Simulation summary

An O atom (bonded to 2 Ga and 1 Zn; 2.92 Å from the defect) at interstitial H (charge -1; as a hydroxyl; nearest metals Zn at 2.6 Å, In at 2.8 Å, Ga at 2.9 Å, Ga at 2.9 Å and In at 3.1 Å) in low-density a-InGaZnO₄ (ρ = 5.53 g/cm³) was studied in DFT-r2SCAN (remark: such values missed their lab check; a learned potential made the glass; it may ionize in a larger cell; metals trap two of the electrons, and in HSE06 such forms are almost never as stable as charge +1), where its nuclear quadrupole coupling constant C_Q of ¹⁷O equals -5.21 MHz and its η (EFG) equals 0.38.